DFT results

- Si(100)-(2×1) with the dangling bond of every dimer atom saturated by one Cl, C atom (in C3H6O; bonded to 3 H and C; one of 2 alike) of reacted acetone (inserted into a surface Si-Si bond), coverage 0.85 per nm²: r2SCAN ΔSCF on r2SCAN+rVV10 geometries (remark: not checked against measurements; other products may be lower) core-level C 1s binding-energy shift (relative to C bonded to 3 H and C in gaseous acetone) -1.38 eV, initial-state part of the C 1s shift (relative to C bonded to 3 H and C in gaseous acetone) 0.51 eV, final-state (screening) part of the C 1s shift (relative to C bonded to 3 H and C in gaseous acetone) -1.89 eV
- bare amorphous InGaZnO4, C atom (in C2H3O2; bonded to 3 H and C) of reacted acetic acid (split into C2H3O2 (on In and Zn) and H (on O)), coverage 0.86 per nm²: r2SCAN ΔSCF on r2SCAN+rVV10 geometries (remark: not checked against measurements; one small patch, and a learned potential made the glass; other products may be lower) ΔBE(C 1s) vs. C bonded to 3 H and C in AcOH(g) -0.40 eV, ΔBE_initial-state(C 1s) vs. C bonded to 3 H and C in AcOH(g) 0.85 eV, relaxation contribution to the C 1s chemical shift, referenced to carbon bonded to 3 H and one C in the free AcOH molecule -1.25 eV
- amorphous HfO2 with 6.7 OH groups/nm², C atom (bonded to 2 H and 2 C; one of 2 alike) of intact adsorbed trimethyl(pyrrolidino)silane, coverage 0.84 per nm²: PBEsol ΔSCF on r2SCAN+rVV10 geometries (remark: not checked against measurements; one small patch, and a learned potential made the glass) core-level C 1s binding-energy shift (relative to C bonded to 2 H and 2 C in gaseous SiMe3(NC4H8)) -0.96 eV
- bare (0001) surface of α-Al2O3, C atom (in C4H10Ga; bonded to 2 H, C and Ga) of reacted GaEt3 (split into C4H10Ga (on Al and O) and C2H5 (on Al)), coverage 0.73 per nm²: r2SCAN ΔSCF on r2SCAN+rVV10 geometries (remark: not checked against measurements; other products may be lower) core-level C 1s binding-energy shift (relative to C bonded to 2 H, C and Ga in gaseous GaEt3) 0.26 eV, initial-state part of the C 1s shift (relative to C bonded to 2 H, C and Ga in gaseous GaEt3) 1.22 eV, final-state (screening) part of the C 1s shift (relative to C bonded to 2 H, C and Ga in gaseous GaEt3) -0.96 eV
- bare TiSi2 (001) substrate (C54 phase), C atom (in C8H21N2Si; bonded to 3 H and C; one of 6 alike) of reacted SiH2(NHtBu)2 (split into C8H21N2Si (on Si and Ti) and H (on Si)), coverage 0.64 per nm²: r2SCAN ΔSCF on r2SCAN+rVV10 geometries (remark: not checked against measurements; the thin slab distorts; the surface is metastable, as it has a lower form; other products may be lower; the hole is probably overscreened in this small cell) core-level C 1s binding-energy shift (relative to C bonded to 3 H and C in gaseous SiH2(NHtBu)2, after adding the adsorbate-free surface's work function) -1.11 eV, final-state (screening) part of the C 1s shift (relative to C bonded to 3 H and C in gaseous SiH2(NHtBu)2, after adding the adsorbate-free surface's work function) -1.83 eV
- 4H-SiC, As_Si-B_C pair, 4H polytype, charge 0, on the C site with 4 Si at 1.89 Å and the Si site with 4 C at 1.89 to 1.90 Å, atom: C with 3 Si at 1.88 to 1.90 Å and 1 As at 1.94 Å, 1.9 Å from the defect: r2SCAN ΔSCF (remark: such values missed their lab check) C 1s XPS chemical shift vs. the equivalent site in the defect-free crystal 0.51 eV, ΔEB(C 1s) relative to the perfect-crystal C site average 0.54 eV, C 1s BE shift due to initial-state effects, relative to the same lattice site in the pristine bulk 0.66 eV, final-state term of the C 1s CLS (referenced to the equivalent site in the defect-free bulk) -0.15 eV
- amorphous SiO2 with 4.1 Si-CH3 per nm², C atom (in a molecule with no bond to the surface; bonded to 2 C and 2 Co) of intact adsorbed dicobalt hexacarbonyl tert-butylacetylene, coverage 0.69 per nm²: r2SCAN ΔSCF on r2SCAN+rVV10 geometries (remark: not checked against measurements; one small patch, and a learned potential made the glass) core-level C 1s binding-energy shift (relative to C bonded to 2 C and 2 Co in gaseous CCTBA) -0.95 eV, initial-state part of the C 1s shift (relative to C bonded to 2 C and 2 Co in gaseous CCTBA) -0.41 eV, final-state (screening) part of the C 1s shift (relative to C bonded to 2 C and 2 Co in gaseous CCTBA) -0.54 eV
- anatase TiO2(001) hydroxylated to 4.7 terminal OH groups/nm², C atom (in C6H19N2Si, which has no bond to the surface; bonded to 3 H and N; C-N 1.46 Å) of reacted SiMe2(NMe2)2 (turned into C6H19N2Si (with H from the slab, with no bond to the surface)), coverage 0.78 per nm²: r2SCAN ΔSCF on r2SCAN+rVV10 geometries (remark: not checked against measurements; the real surface's full reconstruction is left out; other products may be lower) C 1s BE shift referenced to C attached to 3 H and one N in BDMADMS vapor 0.13 eV, initial-state shift ΔE_init(C 1s) relative to C bonded to 3 H and N in a free SiMe2(NMe2)2 molecule 1.17 eV, final-state effect on the carbon 1s binding energy shift measured from C with 3 H and one N as bonded neighbours in Me2Si(NMe2)2 vapour -1.04 eV
- Ir(111), with a quarter layer of O in fcc hollows (2×2), C atom (bonded to 2 H and 2 C; one of 2 alike) of intact adsorbed BuSH, coverage 0.98 per nm²: PBEsol ΔSCF on r2SCAN+rVV10 geometries (remark: not checked against measurements; the hole is probably overscreened in this small cell) core-level C 1s binding-energy shift (relative to C bonded to 2 H and 2 C in gaseous BuSH, 1.52 and 1.53 Å from its heavy neighbours, after adding the adsorbate-free surface's work function) -0.62 eV
- bare Ru(0001) surface, C atom (bonded to 3 H and Hf; one of 2 alike) of intact adsorbed HfCp2Me2, coverage 0.99 per nm²: RPBE ΔSCF on r2SCAN+rVV10 geometries (remark: not checked against measurements; at best metastable, as a reacted form is lower; the hole is probably overscreened in this small cell; a charge-transfer final state, so the main line may lie higher) core-level C 1s binding-energy shift (relative to C bonded to 3 H and Hf in gaseous HfCp2Me2, after adding the adsorbate-free surface's work function) 0.12 eV
- O-covered Mo(110) (0.50 ML, threefold sites, 2×1), C atom (bonded to 2 H and 2 C; one of 2 alike) of intact adsorbed BuOH, coverage 0.89 per nm²: RPBE ΔSCF on r2SCAN+rVV10 geometries (remark: not checked against measurements; the hole is probably overscreened in this small cell) core-level C 1s binding-energy shift (relative to C bonded to 2 H and 2 C in gaseous BuOH, 1.52 and 1.52 Å from its heavy neighbours, after adding the adsorbate-free surface's work function) -0.17 eV
- bare Cu(111) surface, C atom (in CO; bonded to O, and to Cu of the surface) of reacted Cr(CO)6 (split into C5CrO5 (on Cu) and CO (on Cu)), coverage 1.14 per nm²: PBEsol ΔSCF on r2SCAN+rVV10 geometries (remark: not checked against measurements; other products may be lower) carbon 1s binding energy plus the work function of the adsorbate-free surface, relative to the 1s binding energy of carbon bonded to oxygen and chromium in Cr(CO)6 vapor -2.44 eV